Simulation summary

ωB97X-D3(BJ) predicts that gaseous Os(OH)3⁺ (triplet, cation of: trihydroxoosmium) has a Hirshfeld charge on the Os atom of 0.79 e, a Hirshfeld charge on each hydroxo ligand of 0.07 e, a Hirshfeld spin population on the Os atom of 1.61 and a Hirshfeld spin population on each hydroxo ligand of 0.13.
r2SCAN-D4//ωB97X-D3(BJ) predicts that the gas-phase ion-pair formation e⁻ + Si2H5Cl → Si2H5⁺ + Cl⁻ + e⁻ (parent molecule: chlorodisilane) (remark: not checked against measurements) has a thermochemical threshold energy at 0 K of 8.68 eV.
transition-state theory on rev-vdW-DF2//r2SCAN+rVV10 (no better than guessing on published processes) predicts that the initial uptake of tetraisopropoxohafnium with no inhibitor on wurtzite CoO(0001) with 5.7 bridging OH per nm² (a model of cobalt's native oxide) versus amorphous SiO2 with 4.1 OH per nm² (precursor partial pressure 10 Pa) (remark: this method missed its lab check on sticking probabilities; first steps on ideal surfaces, not a film's selectivity; one patch of a glass that a learned potential made; the slab has a lower form; this approach missed its lab check on selectivity; this method nearly closes the oxide's gap; uptake on oxidised Co may be too high) has a log10 of the uptake rate on oxidised Co over that on SiO2 (150 °C) of 0.0, a log10 of the uptake rate on oxidised Co over that on SiO2 (250 °C) of 0.0 and a log10 of the uptake rate on oxidised Co over that on SiO2 (350 °C) of 0.2.
PBEsol (partly with r2SCAN force constants) + T-matrix and Boltzmann transport gives a Sn-for-Al substitution (SnAl) in aluminum nitride (AlN) (q = +1, without phonon-carrier scattering, orientational average) (remark: the same calculation in r2SCAN missed its lab check on dopants that give free carriers; the defect's scattering is probably a little low) a threshold defect concentration (lowering the lattice thermal conductivity at 300 K by 10%) of 2.7e+18 cm⁻³ and a threshold defect concentration (lowering the lattice thermal conductivity at 300 K by 50%) of 5.6e+19 cm⁻³.
rev-vdW-DF2 gives CHCHCCHCH adsorbed on the Ni(111) surface a net Bader charge on the adsorbate of -0.98 e, a work function change on adsorption (one adsorbate per 0.85 nm²) of -0.79 eV and a highest harmonic wavenumber of the adsorbate of 2964 cm-1.
transition-state theory on r2SCAN+rVV10 with PBEsol's prefactor gives a single Ru adatom on Mo(110) with Mn in a quarter of its top layer (remark: not checked against measurements; the added element's arrangement is assumed) a rate per path of hopping in the easiest direction (25 °C) of 0.0044 s⁻¹, a rate per path of hopping in the easiest direction (100 °C) of 3.9 s⁻¹, a rate per path of hopping in the easiest direction (250 °C) of 9100 s⁻¹ and a rate per path of hopping in the easiest direction (400 °C) of 660000 s⁻¹.
optB86b-vdW on r2SCAN geometries gives Co migration by the vacancy mechanism in NiAl [Pm-3m] (on Ni's site, paired with a vacancy of Ni, rich limits set by the pure elements or spontaneous vacancies, ignoring other compounds) (remark: the same calculation in r2SCAN missed its lab check; an upper bound; diffusion in real samples may be far faster) an activation energy of diffusion with equilibrium vacancies (Ni-rich) of 4.01 eV and an activation energy of diffusion with equilibrium vacancies (Al-rich) of 2.95 eV.
ωB97M-V//ωB97X-D3(BJ) predicts that the gas-phase dissociation TaCl5(thf)⁺ → TaCl5 + THF⁺ (thf: tetrahydrofuran) (remark: not checked against measurements) has a dissociation energy at 0 K of 0.90 eV.
a collision-limit estimate on CCSD(T)//PBE0-D3(BJ) predicts that the gas-phase reaction SnH(NMe2)3 → Sn(NMe2)3 + H (remark: not checked against measurements) has a log10 of an upper bound on the high-pressure rate constant in s⁻¹ (200 °C) of -15.1, a log10 of an upper bound on the high-pressure rate constant in s⁻¹ (300 °C) of -9.5 and a log10 of an upper bound on the high-pressure rate constant in s⁻¹ (400 °C) of -5.6.
B2GP-PLYP-D3(BJ)//ωB97X-D3(BJ) predicts that the gas-phase ion-pair formation e⁻ + Al(C5Me5)Me2 → AlMe2⁺ + C5Me5⁻ + e⁻ (remark: not checked against measurements) has a thermochemical threshold energy at 0 K of 8.08 eV.
PBEsol predicts that a Cu adatom on I-covered Cu(111) (θ = 0.25 ML) (remark: the same calculation in r2SCAN+rVV10 missed its lab check on metal adatoms; the added element's arrangement is assumed) has an adsorption energy from the free atom (negative if bound) of -3.555 eV.
r2SCAN+rVV10 gives the reaction MoCl5 → MoCl5* (in which the surface's Si-N bond parts) on amorphous Si3N4 film surface with NH2 and NH site densities of 4.3 and 4.3 nm⁻², respectively (A = 1.16 nm² per cell) (remark: not checked against measurements; its edge-sharing tetrahedra may be unusually reactive; one patch of a glass that a learned potential made; the slab has a lower form) a reaction energy (from the separated reactants to the adsorbed products) of -1.59 eV.